Calculated properties

[r2SCAN] KS₆Sc₃Zr₂(01-12) (#164): surface energy per unit area = 0.72 J/m2